DFT results

| Formula | Symmetry | Case | Theory | Remark | Result |
|---|---|---|---|---|---|
| amorphous Ga2O3 | - | Ga atom (with a share of the trapped electrons; neighbours O at 1.89, 1.92 and 2.08 Å; nearest metal Ga at 2.54 Å; 1.28 Å from the defect) at an O vacancy holding one H (charge -1; as H on metal; the missing O was bonded to 3 Ga; nearest metals Ga at 1.3 Å, Ga at 1.6 Å, Ga at 2.6 Å, Ga at 3.5 Å and Ga at 3.5 Å) | LAK ΔSCF on r²SCAN geometries | not checked against measurements; a learned potential made the glass; metals trap two of the electrons, and in HSE06 such forms are almost never as stable as charge +1; without the cell's charged background, about 0.2 eV higher per unit of positive charge | ΔE<sub>B</sub>(Ga 2p) with respect to the pristine-film Ga average -0.42 eV |
| reduced-density amorphous InGaZnO<sub>4</sub> (ρ = 5.53 g cm⁻³) | - | Ga atom (neighbours O at 1.79, 1.83, 1.89 and 1.95 Å; nearest metal Zn at 2.82 Å; 3.06 Å from the defect) at an O vacancy (charge +2; the missing O was bonded to 1 In and 2 Ga; nearest metals In at 2.3 Å, Ga at 2.5 Å, Zn at 2.9 Å, Ga at 3.1 Å and Ga at 3.5 Å) | r²SCAN ΔSCF | not checked against measurements; a learned potential made the glass; without the cell's charged background, about 0.2 eV higher per unit of positive charge | ΔE<sub>B</sub>(Ga 2p) with respect to the pristine-film Ga average 0.44 eV |
| amorphous Ga-Zn oxide (Ga:Zn = 2:1) | - | Ga atom (neighbours O at 1.82, 1.87, 1.88 and 2.26 Å; H at 1.79 Å; nearest metal Zn at 2.90 Å; 1.76 Å from the defect) at an O vacancy holding one H (charge +1; as H on metal; the missing O was bonded to 3 Ga; nearest metals Ga at 1.8 Å, Ga at 2.0 Å, Ga at 2.3 Å, Zn at 3.2 Å and Ga at 3.3 Å) | r²SCAN ΔSCF | not checked against measurements; a learned potential made the glass; without the cell's charged background, about 0.2 eV higher per unit of positive charge | ΔE<sub>B</sub>(Ga 2p) with respect to the pristine-film Ga average 0.08 eV |
| amorphous In-Ga oxide (In:Ga = 1:1) | - | Ga atom (neighbours O at 1.87, 1.87 and 1.89 Å; H at 1.56 Å; nearest metal Ga at 3.18 Å; 1.56 Å from the defect) at interstitial H (charge -1; as H on metal; nearest metals Ga at 1.6 Å, Ga at 2.5 Å, Ga at 2.5 Å, In at 2.9 Å and Ga at 3.2 Å) | HSE06 ΔSCF on r²SCAN geometries | not checked against measurements; a learned potential made the glass; usually not the lowest form at this charge; without the cell's charged background, about 0.2 eV higher per unit of positive charge | ΔE<sub>B</sub>(Ga 2p) with respect to the pristine-film Ga average -0.26 eV |
| bilayer of a-SiO<sub>2</sub> on top of a-InGaZnO<sub>4</sub> | - | Ga atom (bonded to 4 O at 1.85 to 1.87 Å; 5.2 Å into the amorphous InGaZnO4 from the interface) in a stack | PBEsol ΔSCF on HSE06 geometries | atoms' shifts narrowly missed their lab check; one small model of the interface | Ga 2p BE shift (reference: mean peak position inside the amorphous InGaZnO<sub>4</sub> film) 0.16 eV; initial-state component of the gallium 2p chemical shift from the mean peak position inside the amorphous InGaZnO<sub>4</sub> 0.19 eV; Ga 2p final-state shift vs. the mean BE inside the a-InGaZnO<sub>4</sub> layer -0.03 eV |
| a-In–Ga–Zn–O with cation ratio In:Ga:Zn = 1:3:6 | - | Ga atom (neighbours O at 1.80, 1.82, 1.85 and 2.01 Å; nearest metal Zn at 2.87 Å; 2.4 Å from the defect) at interstitial H (charge +1; as a hydroxyl; nearest metals Ga at 2.4 Å, In at 2.6 Å, In at 2.6 Å, Zn at 2.7 Å and Zn at 2.9 Å) | HSE06 ΔSCF on r²SCAN geometries | not checked against measurements; a learned potential made the glass; without the cell's charged background, about 0.2 eV higher per unit of positive charge | ΔE<sub>B</sub>(Ga 2p) with respect to the pristine-film Ga average 0.02 eV |
| a-In–Ga–Zn–O with cation ratio In:Ga:Zn = 5:1:3 | - | Ga atom (neighbours O at 1.84, 1.90, 1.90, 2.03 and 2.06 Å; nearest metal In at 3.00 Å), pristine, quenched model 3 | HSE06 ΔSCF on r²SCAN geometries | not checked against measurements; a learned potential made the glass | ΔE<sub>B</sub>(Ga 2p) with respect to the pristine-film Ga average 0.22 eV |
| a-In–Ga–Zn–O with cation ratio In:Ga:Zn = 4:2:3 | - | Ga atom (neighbours O at 1.81, 1.81 and 1.97 Å; H at 1.58 Å; nearest metal In at 2.91 Å; 1.58 Å from the defect) at an O vacancy holding one H (charge +1; as H on metal; the missing O was bonded to 1 In, 1 Ga and 1 Zn; nearest metals Ga at 2.0 Å, Zn at 2.0 Å, In at 2.2 Å, In at 3.2 Å and In at 3.3 Å) | r²SCAN ΔSCF | not checked against measurements; a learned potential made the glass; includes a lasting rearrangement of the glass; without the cell's charged background, about 0.2 eV higher per unit of positive charge | ΔE<sub>B</sub>(Ga 2p) with respect to the pristine-film Ga average 0.35 eV |
| a-In–Ga–Zn–O with cation ratio In:Ga:Zn = 2:1:2 | - | Ga atom (with a share of the trapped electrons; neighbours O at 1.85, 1.90 and 1.94 Å; nearest metal Ga at 2.54 Å; 1.61 Å from the defect) at an O vacancy (charge 0; the missing O was bonded to 1 In and 2 Ga; nearest metals Ga at 1.6 Å, Ga at 1.6 Å, In at 2.7 Å, Ga at 3.2 Å and Zn at 3.3 Å) | LAK ΔSCF on r²SCAN geometries | not checked against measurements; a learned potential made the glass | ΔE<sub>B</sub>(Ga 2p) with respect to the pristine-film Ga average -0.28 eV |
| CuAu-I ordered In<sub>0.5</sub>Ga<sub>0.5</sub>As | P-4m2 | substitutional tin on the indium site, In and Ga in alternate (001) planes (the real alloy is mostly random), charge +1, atom: Ga with 4 As at 2.47 to 2.52 Å, 4.2 Å from the defect | PBEsol ΔSCF on r²SCAN geometries | such values missed their lab check, which had only other elements; one k-point can split like atoms by about 0.3 eV | Ga 2p core-level binding energy shift from the defect-free crystal 0.23 eV |
| a-In–Ga–Zn–O with cation ratio In:Ga:Zn = 1:2:1 | - | Ga atom (neighbours O at 1.82, 1.85, 1.88 and 1.91 Å; nearest metal Ga at 2.74 Å), pristine, quenched model 1 | LAK ΔSCF on r²SCAN geometries | not checked against measurements; a learned potential made the glass | ΔE<sub>B</sub>(Ga 2p) with respect to the pristine-film Ga average 0.08 eV |
| amorphous In-Ga oxide (In:Ga = 1:5) | - | Ga atom (with a share of the trapped electrons; neighbours O at 1.81, 1.88 and 1.89 Å; nearest metal In at 2.58 Å; 2.74 Å from the defect) at interstitial H (charge -1; as a hydroxyl; nearest metals Ga at 2.6 Å, Ga at 2.6 Å, Ga at 2.7 Å, Ga at 2.8 Å and Ga at 2.8 Å) | HSE06 ΔSCF on r²SCAN geometries | not checked against measurements; a learned potential made the glass; metals trap two of the electrons, and in HSE06 such forms are almost never as stable as charge +1; includes a lasting rearrangement of the glass; without the cell's charged background, about 0.2 eV higher per unit of positive charge | ΔE<sub>B</sub>(Ga 2p) with respect to the pristine-film Ga average -0.54 eV |
| amorphous In-Ga oxide (In:Ga = 3:1) | - | nearest metal to an H on metal at an O vacancy holding two H (charge 0) | r²SCAN ΔSCF | not checked against measurements; a learned potential made the glass | Ga 2p binding energy minus its mean value in the defect-free film (averaged over 6 Ga sites) -0.16 eV; Ga 2p XPS binding-energy shift from the element's average in the defect-free film (lowest of 6 sites occupied by Ga) -0.73 eV; Ga 2p binding energy minus its mean over Ga atoms in the defect-free film, highest of 6 sites where the atom in question is Ga 0.17 eV; Ga 2p XPS BE shift variability between sites where the probed atom is Ga (1 SD, n = 6) 0.32 eV |
| gallium zinc oxide (amorphous, 5 Ga per 1 Zn) | - | Ga atom (neighbours O at 1.84, 1.84 and 1.88 Å; H at 1.55 Å; nearest metal Zn at 3.01 Å; 1.55 Å from the defect) at an O vacancy holding one H (charge -1; as H on metal; the missing O was bonded to 2 Ga and 2 Zn; nearest metals Ga at 1.4 Å, Ga at 1.7 Å, Ga at 2.1 Å, Ga at 3.0 Å and Ga at 3.6 Å) | LAK ΔSCF on r²SCAN geometries | not checked against measurements; a learned potential made the glass; metals trap two of the electrons, and in HSE06 such forms are almost never as stable as charge +1; without the cell's charged background, about 0.2 eV higher per unit of positive charge | ΔE<sub>B</sub>(Ga 2p) with respect to the pristine-film Ga average -0.36 eV |
| zinc-blende GaAs | F-43m | Y on Ga's site, charge 0, atom: Ga with 4 As at 2.43 to 2.46 Å, 4.1 Å from the defect | r²SCAN ΔSCF | such values missed their lab check, which had only other elements; one k-point can split like atoms by about 0.3 eV | Ga 2p core-level binding energy shift from the defect-free crystal 0.00 eV; Ga 2p initial-state CLS vs. defect-free bulk 0.01 eV; screening contribution to the Ga 2p binding-energy shift with respect to the pristine crystal -0.01 eV |
| GaN capped with SiO<sub>2</sub> on its polar surfaces | - | Ga atom (bonded to 4 N at 1.89 to 2.20 Å; 2.0 Å from the defect's centre; 3.2 Å into the GaN from the interface at the N face (000-1) of GaN) at interstitial H (charge +1; 5.2 Å into the GaN from the interface at the N face (000-1) of GaN) in a stack | HSE06 ΔSCF | atoms' shifts narrowly missed their lab check; one small model of the interface | Ga 2p chemical shift relative to the same atom in the absence of the defect 1.04 eV |
| a-In–Ga–Zn–O with cation ratio In:Ga:Zn = 1:3:2 | - | Ga atom (with a share of the trapped electrons; neighbours O at 1.84, 1.85 and 1.92 Å; nearest metal Ga at 2.51 Å; 1.55 Å from the defect) at an O vacancy (charge 0; the missing O was bonded to 1 In and 3 Ga; nearest metals Ga at 1.4 Å, Ga at 1.5 Å, Ga at 2.4 Å, In at 2.4 Å and Ga at 3.2 Å) | HSE06 ΔSCF on r²SCAN geometries | not checked against measurements; a learned potential made the glass | ΔE<sub>B</sub>(Ga 2p) with respect to the pristine-film Ga average -0.45 eV |
| wurtzite zinc monoxide | P6<sub>3</sub>mc | substitutional gallium on the zinc site adjacent to a zinc vacancy defect, charge -1, atom: Ga with 4 O at 1.81 to 1.89 Å, part of the defect | PBEsol ΔSCF on r²SCAN geometries | such values missed their lab check, which had only other elements | Ga 2p XPS chemical shift vs. Ga on the Zn site (q = +1) -0.95 eV |
| a-In–Ga–Zn–O with cation ratio In:Ga:Zn = 1:1:4 | - | Ga atom (neighbours O at 1.85, 1.86 and 1.88 Å; H at 1.60 Å; nearest metal In at 2.97 Å; 1.6 Å from the defect) at an O vacancy holding one H (charge -1; as H on metal; the missing O was bonded to 1 In, 1 Ga and 1 Zn; nearest metals Ga at 2.0 Å, In at 2.1 Å, Zn at 2.4 Å, In at 3.2 Å and Zn at 3.5 Å) | HSE06 ΔSCF on r²SCAN geometries | not checked against measurements; a learned potential made the glass; it may ionize in a larger cell; metals trap two of the electrons, and in HSE06 such forms are almost never as stable as charge +1; without the cell's charged background, about 0.2 eV higher per unit of positive charge | ΔE<sub>B</sub>(Ga 2p) with respect to the pristine-film Ga average -0.32 eV |
| a-In–Ga–Zn–O with cation ratio In:Ga:Zn = 2:1:1 | - | Ga atom (neighbours O at 1.81, 1.90 and 1.96 Å; H at 1.62 Å; nearest metal In at 2.99 Å; 1.62 Å from the defect) at an O vacancy holding one H (charge +1; as H on metal; the missing O was bonded to 1 In and 2 Ga; nearest metals Ga at 1.8 Å, In at 2.0 Å, Ga at 2.7 Å, Zn at 3.2 Å and In at 3.3 Å) | LAK ΔSCF on r²SCAN geometries | not checked against measurements; a learned potential made the glass; without the cell's charged background, about 0.2 eV higher per unit of positive charge | ΔE<sub>B</sub>(Ga 2p) with respect to the pristine-film Ga average 0.33 eV |
| wurtzite gallium mononitride | - | substitutional indium on the gallium site adjacent to a nitrogen vacancy defect, charge +1, atom: Ga with 3 N at 1.92 to 1.93 Å, 2.0 Å from the defect | r²SCAN ΔSCF | such values missed their lab check, which had only other elements | Ga 2p core-level binding energy shift from the defect-free crystal 0.75 eV; Ga 2p initial-state CLS vs. defect-free bulk 1.09 eV; screening contribution to the Ga 2p binding-energy shift with respect to the pristine crystal -0.34 eV |
| amorphous In-Ga-Zn oxide (In:Ga:Zn = 2:3:1) | - | Ga atom (with a share of the trapped electrons; neighbours O at 1.93, 1.95 and 1.99 Å; nearest metal Zn at 2.51 Å; 1.77 Å from the defect) at an O vacancy holding one H (charge -1; as H on metal; the missing O was bonded to 1 In, 2 Ga and 1 Zn; nearest metals Zn at 1.5 Å, Ga at 1.8 Å, Ga at 2.1 Å, Zn at 2.6 Å and In at 3.6 Å) | LAK ΔSCF on r²SCAN geometries | not checked against measurements; a learned potential made the glass; metals trap two of the electrons, and in HSE06 such forms are almost never as stable as charge +1; without the cell's charged background, about 0.2 eV higher per unit of positive charge | ΔE<sub>B</sub>(Ga 2p) with respect to the pristine-film Ga average -1.01 eV |
| amorphous Ga-Zn oxide (Ga:Zn = 1:2) | - | Ga atom (with a share of the trapped electrons; neighbours O at 1.88, 1.90 and 1.97 Å; nearest metal Zn at 2.39 Å; 3.44 Å from the defect) at an O vacancy holding one H (charge -1; as H on metal; the missing O was bonded to 2 Ga and 2 Zn; nearest metals Ga at 1.8 Å, Zn at 2.6 Å, Zn at 2.8 Å, Zn at 3.3 Å and Zn at 3.4 Å) | LAK ΔSCF on r²SCAN geometries | not checked against measurements; a learned potential made the glass; metals trap two of the electrons, and in HSE06 such forms are almost never as stable as charge +1; includes a lasting rearrangement of the glass; without the cell's charged background, about 0.2 eV higher per unit of positive charge | ΔE<sub>B</sub>(Ga 2p) with respect to the pristine-film Ga average -0.73 eV |